DFT-r2SCAN gives RuZr5N5 (space group C2/m) an avg. NN distance at the Ru site (6 neighbors) of 2.288 angstrom.

r²SCAN+D3(BJ) gives CuRuI6 (space group C2/m) an avg. NN distance at the Ru site (6 neighbors) of 2.671 angstrom.

DFT-r2SCAN predicts that Ru2Ge3 (space group C2/c) has an avg. NN distance at the Ru site (6 neighbors) of 2.461 angstrom.

DFT-r2SCAN gives Ba4RuAu (space group C2/m) an avg. NN distance at the Ru site (6 neighbors) of 3.038 angstrom.